## diamond cubic Si [Fd-3m], S on Si's site next to interstitial C, charge +1, spin 1/2, about Cs symmetry, nucleus: Si with 1 C at 1.89 Å and 3 Si at 2.35 to 2.43 Å, 1.89 Å from the atom with the most spin
PBEsol on HSE06 geometries results
remark: another electronic state than HSE06's
Voronoi atomic spin population ρ: 0.011 electrons

## polar orthorhombic hafnium oxide [Pca2_1, No. 29], N_O defect, charge +2, spin 1/2, on the O site with 3 Hf at a mean 2.10 Å, about C1 symmetry, nucleus: Hf with 6 O at 2.05 to 2.20 Å and 1 N at 2.20 Å, 2.2 Å from the atom with the most spin
HSE06 results
remark: the electron may be partly the host's own
Voronoi atomic spin population ρ: -0.008 electrons
atomic d spin population ρ_d (PAW sphere): -0.009 electrons

## alpha-quartz SiO2 [P3221], C on O's site next to Ga on Si's site, charge 0, spin 1/2, about C1 symmetry, nucleus: Si with 4 O at 1.61 to 1.64 Å, 2.91 Å from the atom with the most spin
HSE06 results
Voronoi atomic spin population ρ: 0.011 electrons
N_s↑ − N_s↓ in the atom's PAW sphere: 0.002 electrons
p contribution to the site's PAW-sphere spin magnetisation: 0.004 electrons
atomic d spin population ρ_d (PAW sphere): 0.004 electrons

## beta-silicon nitride, Al_Si–C_N pair, charge +1, spin 1/2, on the N site with 3 Si at a mean 1.73 Å, about C1 symmetry, nucleus: Si with 4 N at 1.70 to 1.90 Å, 2.72 Å from the atom with the most spin
DD-PBE0 on HSE06 geometries results
Voronoi atomic spin population ρ: 0.009 electrons